First-principles data

LuYIr₆B₄ (P6/mmm, #191) | DFT-PBE | volume 13.5 A^3/atom
YAl₃B₂N₆ (P3m1, #156) | PET-MAD-S 1.6 (machine-learned potential) | volume 10.0 A^3/atom
InGaAlP3 (P3m1) | GFN1-xTB (tight binding) | volume 23.2 A^3/atom
Cu₆SbAsSe₈ (Amm2, #38), (001) plane strained biaxially by +0.75% | optB88-vdW | volume 23.6 A^3/atom